Simulation summary

According to HSE06, TaSi₃Ge₄ (P-43m) (remark: doubtful: it includes the strain energy of another functional's geometry) has an E_mix (ref. SiGe and TaGe, both F-43m) of 168.3 meV per atom.